First-principles data

When the aqueous conversion of [ScCl(H2O)7]²⁺ (square antiprismatic, singlet) to [ScCl(H2O)6]²⁺ (pentagonal bipyramidal, singlet) (balanced by liquid water) is calculated with LC-ωPBE-D3(BJ)/SMD//B3LYP-D4 with no outer waters (remark: not checked against measurements), the standard free energy change ΔG° at 25 °C is -14.7 kJ mol⁻¹.
When the (111) twin boundary of MnP-structure NiSi doped with N on an interstitial site (one solute atom per 1.14 nm²) is calculated with RPBE (remark: not checked against measurements; the cut leaves faces that lie above the crystal's plain ones), the effect of solute on work of separation, per solute atom, Rice-Wang (positive = cohesion-enhancing, negative = embrittling), without solute rearrangement to other surface sites is -0.24 eV.